Simulation summary

Task: estimate the r2SCAN meta-GGA result for a Ga atom (bonded to 4 O; 2.50 Å from the defect) at an O vacancy holding one H (charge -1; as H on metal; the missing O was bonded to 2 Ga and 1 Zn; nearest metals Ga at 1.7 Å, Zn at 2.0 Å, Ga at 2.5 Å, Zn at 3.0 Å and Ga at 3.1 Å) in amorphous Ga-Zn mixed oxide with a molar Ga-to-Zn ratio of 2:1 (remark: such values missed their lab check; a learned potential made the glass; metals trap two of the electrons).
Answer: ⁷¹Ga QCC (C_Q) 31.1 MHz and EFG asymmetry parameter η 0.79

Q: What does HSE06 on r2SCAN geometries give for a Ga atom (bonded to 4 O; 2.93 Å from the defect) at interstitial H (charge -1; as a hydroxyl; nearest metals Ga at 2.4 Å, Ga at 2.5 Å, Ga at 2.9 Å, Ga at 3.0 Å and Ga at 3.2 Å) in amorphous Ga-Zn mixed oxide with a molar Ga-to-Zn ratio of 5:1 (remark: such values missed their lab check; a learned potential made the glass; metals trap two of the electrons; includes a lasting rearrangement of the glass)?
A: The ⁷¹Ga QCC (C_Q) is -23.6 MHz.

Task: estimate the HSE06 on r2SCAN geometries result for a Ga atom (bonded to 5 O; 3.14 Å from the defect) at interstitial H (charge -1; as H on metal; nearest metals Ga at 1.5 Å, Zn at 2.3 Å, Ga at 3.1 Å, Ga at 3.2 Å and Ga at 3.2 Å) in amorphous In-Ga-Zn oxide (In:Ga:Zn = 1:2:1) (remark: such values missed their lab check; a learned potential made the glass; usually not the lowest form at this charge).
Answer: ⁷¹Ga QCC (C_Q) 11.5 MHz

Q: What does r2SCAN with semicore states give for a Ga atom (bonded to 5 O at 1.87 to 2.08 Å) in amorphous Ga2O3 (defect-free, quenched sample 8) (remark: such values missed their lab check; a learned potential made the glass)?
A: The ⁷¹Ga QCC (C_Q) is 32.5 MHz.

Q: What does r2SCAN with semicore states give for a Ga atom (bonded to 4 O at 1.79 to 1.87 Å) in amorphous In-Ga mixed oxide with a molar In-to-Ga ratio of 1:5 (defect-free, melt-quenched sample 8) (remark: such values missed their lab check; a learned potential made the glass)?
A: The ⁷¹Ga QCC (C_Q) is -29.8 MHz.

Q: What does r2SCAN meta-GGA give for a Ga atom (bonded to 4 O; 3.49 Å from the defect) at an O vacancy holding one H (charge -1; as H on metal; the missing O was bonded to 2 Ga and 1 Zn; nearest metals Ga at 1.5 Å, Ga at 1.7 Å, Zn at 2.3 Å, Ga at 3.2 Å and Ga at 3.3 Å) in amorphous mixed oxide of indium, gallium and zinc in the atomic proportions 1:3:2 (remark: such values missed their lab check; a learned potential made the glass; metals trap two of the electrons, and in HSE06 such forms are almost never as stable as charge +1)?
A: The ⁷¹Ga QCC (C_Q) is -16.0 MHz and the EFG asymmetry parameter η is 0.57.

Task: estimate the LAK on r2SCAN geometries result for a Ga atom (bonded to 5 O; 3.66 Å from the defect) at an O vacancy (charge 0; the missing O was bonded to 2 In and 1 Ga; nearest metals Ga at 1.6 Å, In at 1.9 Å, In at 2.6 Å, Ga at 3.1 Å and In at 3.6 Å) in amorphous In-Ga oxide (In:Ga = 2:1) (remark: such values missed their lab check; a learned potential made the glass).
Answer: ⁷¹Ga QCC (C_Q) -8.4 MHz

Q: What does r2SCAN with semicore states give for a Ga atom (bonded to 4 O at 1.83 to 1.89 Å) (the higher in coupling of 2 such) in amorphous mixed oxide of indium, gallium and zinc in the atomic proportions 1:4:1 (defect-free, melt-quenched sample 3) (remark: such values missed their lab check; a learned potential made the glass)?
A: The ⁷¹Ga QCC (C_Q) is -14.2 MHz.

Task: estimate the LAK on r2SCAN geometries result for a Ga atom (bonded to 4 O; 2.88 Å from the defect) at interstitial H (charge -1; as a hydroxyl; nearest metals In at 2.4 Å, In at 2.6 Å, Zn at 2.6 Å, Zn at 2.8 Å and Ga at 2.9 Å) in a-InGaZnO4 (cooling rate 270 K/ps) (remark: such values missed their lab check; a learned potential made the glass; it may ionize in a larger cell; metals trap two of the electrons, and in HSE06 such forms are almost never as stable as charge +1; includes a lasting rearrangement of the glass).
Answer: ⁷¹Ga QCC (C_Q) 16.6 MHz

Q: What does LAK on r2SCAN geometries give for a Ga atom (bonded to 5 O at 1.84 to 2.17 Å) in amorphous In-Ga mixed oxide with a molar In-to-Ga ratio of 1:2 (defect-free, melt-quenched sample 6) (remark: such values missed their lab check; a learned potential made the glass)?
A: The ⁷¹Ga QCC (C_Q) is -12.2 MHz.

Q: What does LAK on r2SCAN geometries give for a Ga atom (bonded to 4 O; 3.84 Å from the defect) at interstitial H (charge -1; as H on metal; nearest metals Zn at 1.6 Å, Zn at 1.8 Å, Ga at 2.9 Å, Zn at 3.2 Å and Zn at 3.3 Å) in amorphous Ga-Zn mixed oxide with a molar Ga-to-Zn ratio of 1:1 (remark: such values missed their lab check; a learned potential made the glass; usually not the lowest form at this charge)?
A: The ⁷¹Ga QCC (C_Q) is -24.7 MHz.

Q: What does LAK on r2SCAN geometries give for a Ga atom (bonded to 4 O; 3.76 Å from the defect) at interstitial H (charge -1; as a hydroxyl; nearest metals Ga at 2.3 Å, In at 2.6 Å, In at 2.7 Å, Ga at 2.7 Å and Ga at 2.7 Å) in amorphous In-Ga mixed oxide with a molar In-to-Ga ratio of 1:1 (remark: such values missed their lab check; a learned potential made the glass; metals trap two of the electrons, and in HSE06 such forms are almost never as stable as charge +1; includes a lasting rearrangement of the glass; the sign means little, as η is near 1)?
A: The ⁷¹Ga QCC (C_Q) is 10.7 MHz.